Calculated properties

Compound	System	Theory	Remark	Intrinsic-atomic-orbital (IAO) charge of Ge (ground state) [e]
Ge(001)–Al₂O₃ interface	Ge atom (bonded to 1 N at 1.92 Å and 3 Ge at 2.46 to 2.60 Å; bonded to the added N; 1.9 Å into the Ge from the interface) at a Ge dangling bond (backed by three Ge) with N in place of the Ge (charge 0; 1.2 Å into the Ge from the interface) in a stack	hybrid DFT (HSE06)	one small model of the interface	0.36
SiO2 on relaxed Si0.25Ge0.75(001)	Ge atom (bonded to 2 Si at 2.45 to 2.46 Å and 1 Ge at 2.54 Å; 0.0 Å from the defect's centre; 0.7 Å into the Si0.25Ge0.75 from the interface) at a Ge dangling bond (backed by two Si and one Ge) (charge -1; 0.7 Å into the Si0.25Ge0.75 from the interface) in a stack	hybrid DFT (HSE06)	one small model of the interface; the alloy is an ordered stand-in	-0.31